When ZrAgZn (P6$_{3}$/mmc) is calculated with r²SCAN, the calculated energy gap is 0.0 eV.

Experimentally, As2TeSe2 (amorphous) has an optical gap of 1.0 eV (298 K, photon energy where absorption coefficient is about 8 cm-1, optical transmission). We ran HSE on As$_{2}$TeSe$_{2}$ (C2/m) and found that its calculated energy gap is 1.0 eV.

As measured, Se0.5Te0.5 (alloy, P3121) has an optical gap of 0.75 eV (approximate, nominal composition, optical absorption). When TeSe (P3$_{1}$21) is calculated with HSE, the calculated energy gap is 0.7 eV.

When Rb4HgS3 (Cc) is calculated with GW (G0W0@HSE06), the calculated energy gap is 3.8 eV.

We ran r²SCAN on V$_{3}$CP (Cmcm) and found that its calculated energy gap is 0.0 eV.

When NaBaAlH$_{6}$ (F$\bar{4}$3m) is calculated with HSE, the calculated energy gap is 3.8 eV.

When CuRhTe$_{4}$ (P2$_{1}$/c) is calculated with r2SCAN0, the calculated energy gap is 0.0 eV.

We ran HSE on Rb$_{12}$Au$_{5}$Bi (Immm) and found that its calculated energy gap is 0.0 eV.